Simulation summary

When the (110) surface plane of Ag₂In₃Sn₂ (C2/m) (8.4 Å film) is calculated with r²SCAN, the work function is 4.06 eV.

We ran HISS on the (001) surface plane of BaAgCrTe₃ (P2₁/m) (9.5 Å film) (remark: doubtful) and found that its work function is 5.58 eV.

We ran DFT-LDA on the (110) surface plane of CoPt₅ (P4/mmm) (7.7 Å film) and found that its work function is 5.61 eV.

We ran N12 on the (001) surface of Au4Al (P213) (13.8 Å film) and found that its work function is 4.55 eV.

When the (110) surface plane of Au₂Ag₇Ga₂ (C2/m) (4.6 Å film) is calculated with HSE (remark: doubtful), the work function is 4.25 eV.

We ran HSE on the (100) surface plane of In₃SbTe₂ (Immm) (6.5 Å film) and found that its work function is 4.36 eV.

When a (001)-oriented slab of Sc₆Ag₅Sn (about 7 Å thick ({110} on the underlying cubic axes), with Cu for the outermost Ag) is calculated with r²SCAN, the work function is 3.51 eV.

When the (110) surface plane of Ta₈Co (I4/mmm) (13.5 Å film) is calculated with r2SCAN+rVV10, the work function is 4.95 eV.

When the (10-10) surface of Nb2CoAl3 (P63/mmc) (13.3 Å film) is calculated with GGA-PBEsol, the work function is 4.02 eV.

When the (111) surface plane of Ca₆Mg₂N (Fm-3m) (17.7 Å film) is calculated with HSE, the work function is 3.28 eV.

When the (100) surface plane of HfNi₈ (I4/mmm) (7.6 Å film) is calculated with HISS (remark: doubtful), the work function is 4.39 eV.

When the (100) surface of LaZn3Al (I4mm) (4.3 Å film) is calculated with r²SCAN, the work function is 3.78 eV.